r²SCAN+SOC gives CuAl7 (space group Pmmm) (remark: doubtful) a density of states within about 0.2 eV of the Fermi level of 0.350 states/eV per atom.

BLYP gives NiGe (space group I41/amd) a density of states within about 0.2 eV of the Fermi level of 0.704 states/eV per atom and a mean Fermi velocity of 3.766 10⁵ m/s.

r²SCAN+D3(BJ)-ATM gives TiVMo2O6 (space group R3) (remark: doubtful) a density of states within about 0.2 eV of the Fermi level of 0.216 states/eV per atom, a spin polarisation near the Fermi level of -86.77 % and a largest spin moment on one atom of 1.711 μB.

DFT-LDA predicts that NiAs-type IrSn (space group P63/mmc) has a density of states within about 0.2 eV of the Fermi level of 0.384 states/eV per atom and a mean Fermi velocity of 7.933 10⁵ m/s.

r2SCAN meta-GGA predicts that SrMg2InSn (space group I4mm) (+5.4% shear strain between [110] and [001]) has a density of states within about 0.2 eV of the Fermi level of 0.240 states/eV per atom, an energy relative to the unstrained cell of 8.741 meV/atom and a shear stress of 1.845 GPa.

DFT-LDA predicts that ordered SrCd2Al0.5In0.5Si (space group C2) (with the lattice vectors of Sr2Zn4AlInSi2) has a density of states within about 0.2 eV of the Fermi level of 0.225 states/eV per atom.

DFT-LDA gives La2PdAl6 (space group P-3m1) a density of states within about 0.2 eV of the Fermi level of 0.599 states/eV per atom.

DFT (PBEsol) gives VMnGa (space group I4mm) a density of states within about 0.2 eV of the Fermi level of 1.047 states/eV per atom and a mean Fermi velocity of 2.094 10⁵ m/s.

r2SCAN meta-GGA predicts that La2ScInO (space group P4/mmm) has a density of states within about 0.2 eV of the Fermi level of 0.915 states/eV per atom.

r²SCAN+rVV10 predicts that Hf2RuZn (space group P4/mmm) has a density of states within about 0.2 eV of the Fermi level of 0.286 states/eV per atom and a mean Fermi velocity of 4.090 10⁵ m/s.

DFT-LDA gives Sn2Cd2SSe3 (space group R3m) (on the lattice of Sn2Ge2SSe3) a density of states within about 0.2 eV of the Fermi level of 0.057 states/eV per atom.

OFR2 gives AgCuPS4 (space group I-4) a density of states within about 0.2 eV of the Fermi level of 0.668 states/eV per atom.